Simulation summary

Compound  Symmetry  Method  Incompressibility [GPa]
orthorhombic NbTi3LaN5  #59  r2SCAN meta-GGA  237
triclinic PtAgF6  #2  r2SCAN meta-GGA  34
monoclinic ZnLa3SrLiSb2O12  #4  r2SCAN meta-GGA  121
triclinic NaSiSe2  #2  r2SCAN+rVV10  20
hexagonal Nb5Si3P  #193  r2SCAN meta-GGA  195
CsHf3ZrN5  R3m  r2SCAN+rVV10  173
tetragonal CuLiSiS3  #136  r2SCAN+rVV10  37
tetragonal Hg3Ir3Sc4  #123  r2SCAN meta-GGA  93
rhombohedral WSc6O12  #148  r2SCAN+rVV10  185
wurtzite-derived Zn2SbN3  -  r2SCAN meta-GGA  148
rhombohedral Ti2ZrSc2N5  #166  r2SCAN meta-GGA  252
rhombohedral TaMg2BiO6  #146  r2SCAN meta-GGA  139